First-principles data

Crystal	Symmetry	System	Theory	Remark	Effective mass of electrons [m0]	observed
ordered PbZr$_{0.5}$Ti$_{0.5}$O$_3$	No. 99	(001) in-plane biaxial strain of +2.4%, no out-of-plane cell relaxation	GLLB-SC	doubtful	1.19	-
Sn$_5$MgO$_6$	No. 99	+0.75% (001) biaxial strain	rev-vdW-DF2	-	0.40	-
silver(I) metaphosphate	No. 160	-	r2SCAN	-	0.45	-
MoO3	-	sheet, -1.5% biaxial strain in its plane	PBE+SOC	doubtful: the result may have an error that comes from the set-up or the analysis	0.45	-
NaVS$_3$	No. 161	-	PBEsol	doubtful: the gap is so narrow that the bands may be inverted	0.82	-
witherite (barium carbonate)	-	-	rSCAN	-	0.91	-
Cs$_2$BiAsO$_4$	No. 5	lattice fixed to that of Cs$_2$BiSbO$_4$	PBEsol	doubtful	0.90	-
strontium titanium trioxide	No. 194	-	r2SCAN	-	0.69	SrTiO3 (phase not stated): electron mass = 5.1 m_e (7.5e+19 carriers per cm³, 4.2 K, density-of-states, all ellipsoids, n-type hydrogen-reduced, magnetic susceptibility)
MgZn3O4	P3m1	-3.6% biaxial strain in the (11-20) plane	AM05	-	0.22	-
InGaS3	Cm	on the lattice of InGaSe3	LDA	doubtful: the gap is so narrow that the bands may be inverted	0.24	-
CuAu-ordered Ga$_{0.5}$Al$_{0.5}$As	No. 115	-0.5% (001) biaxial strain	rSCAN	-	0.16	-
ordered AlP$_{0.5}$As$_{0.5}$	No. 160	-	RPBE	-	0.33	-
ordered In$_{0.25}$Al$_{0.75}$P$_{0.5}$As$_{0.5}$	No. 6	+1.6% (001) biaxial strain	PBE	doubtful	0.16	-
ordered Ge$_{0.4}$Si$_{0.6}$	No. 12	(001) in-plane biaxial strain of +2%, no out-of-plane cell relaxation	GFN1-xTB (tight binding)	-	0.29	-
ordered Ga$_{0.5}$Al$_{0.5}$P$_{0.375}$As$_{0.625}$	No. 6	uniaxial strain ε = +1.6% along [010]	PW91	-	0.15	-
Li2TiMoO6	R3	-	SCAN	doubtful	1.75	-
NaNbSe$_2$	No. 194	(0001) in-plane biaxial strain of +2.4%, no out-of-plane cell relaxation	r2SCAN	-	0.60	-
ordered In$_{0.5}$Ga$_{0.5}$AlO$_3$	No. 8	-	RPBE	-	0.30	-
MgCd3Se4	Amm2	+3% uniaxial strain along [100], other dimensions held	r2SCAN	-	0.12	-
zinc-blende AlAs	F-43m	-	PBE	-	0.32	electron mass = 0.71 m_e (low temperature)
WMo3S8	Pmm2	-	rSCAN	doubtful	0.71	-
SrLa$_2$TiO$_6$	No. 155	-	PBEsol	-	0.97	-
MgCdZn2O4	Pm	+4.5% shear strain between [100] and [010]	r2SCAN	-	0.22	-
SnSi3O8	C2	at 3 GPa	PBEsol	-	0.61	-